Computed values

second intermediate in the aqueous cleavage of the Ti-O bond of Ti(OH)3-OTi(OH)3 (a cluster model of TiO2) by HF2⁻ with NH4⁺, 3 further explicit waters, etchant at 1 mol/L, its parts already together, a path on which the metal first binds the new group; at this point: with the bond whole and a new group other than water on the metal | ωB97M-V/SMD//B3LYP-D4 | Ti-O Wiberg bond order (bond to the leaving group): 0.59 | intrinsic atomic orbital charge on the central Ti: 1.46 e | intrinsic atomic orbital charge on the leaving O: -0.74 e
magnesium-doped tetragonal Hf₀.₅Zr₀.₅O₂ (space group P42/nmc) with Mg on 3.12% of its cation sites and compensating vacancies on 1.56% of its O sites, Zr₁₆Hf₁₅MgO₆₃ SQS supercell, one configuration, matched to the polar phase's (111) plane at +2% biaxial strain, own lowest-energy orientation | r2SCAN+rVV10 (remark: the tetragonal cell is distorted, and is tetragonal only on average) | effective coordination number of Mg: 5.0 | mean bond length of Mg: 2.072 Å | effective coordination number of Hf: 6.5 | mean bond length of Hf: 2.131 Å | effective coordination number of Zr: 6.4 | mean bond length of Zr: 2.143 Å
Ga-Zn-O in the amorphous phase (Ga:Zn at. ratio 5:1), Ga atom (bonded to 4 O at 1.83 to 1.86 Å) (the higher in coupling of 2 such), pristine, quenched model 2 | HSE06 on r2SCAN geometries (remark: such values missed their lab check; a learned potential made the glass) | quadrupole coupling C_Q of ⁷¹Ga: 27.6 MHz
fifth transition state in the aqueous cleavage of the Si-O bond of SiF3-OSi(OH)3 (a cluster model of SiO2) by HO2⁻ (keeping its O-O bond), 3 further explicit waters, etchant at 1 mol/L, associative path; at this point: H transfer | B3LYP-D4/C-PCM (remark: the vibrations don't confirm a saddle) | Si-O distance (bond to the leaving group): 1.830 Å
MoCl₅(ads) → MoCl₄(ads) + Cl(ads) on Mo(110) at a H precoverage of 10.7 nm⁻², supercell area of 1.12 nm² | harmonic transition-state theory on RPBE//rev-vdW-DF2 (remark: the saddle has no imaginary mode on a rigid slab; the layer rearranges into a higher form than its reference, and a lower one may exist; may be too fast, as any rise to the separated fragments isn't counted) | log10 of the reaction probability per collision from the gas (300 °C, if the layer doesn't block it): 0.0
adsorbed SiH₄ on Ni–Si-terminated NiSi(010) (lattice constants ordered b < a < c) | optB88-vdW//rev-vdW-DF2 (remark: the same calculation in rev-vdW-DF2 missed its lab check; some starts fell apart, so it may be short-lived) | adsorption energy (negative if bound): -0.69 eV
solid MgCl₂ (space group R-3m), etch reaction MgCl2(s) + NH3(g) → MgCl2(NH3)(g) | ωB97M-V//r2SCAN+rVV10 (remark: only r2SCAN+rVV10 has a lab check's verdict) | overall reaction energy per atom removed: 1.43 eV
pristine TiN(100), reaction MoCl5 → MoCl4* + Cl* at a full inhibitor layer of trimethoxy(phenyl)silane (bound by SiPh(OMe)3 → SiC8H11O2* + CH3O*; 1.1 per nm²), less one molecule per cell,, surface cell area 1.78 nm² | r2SCAN+rVV10 | Bader charge of the reacting Ti atom at the transition state: 1.93 e | Bader charge of the reacting Mo atom at the transition state: 1.35 e | Bader charge of the reacting Cl atom at the transition state: -0.70 e